DFT results

Calculations on enargite-type copper thiophosphate with DFT-r2SCAN yield a formation energy of -0.37 eV/atom.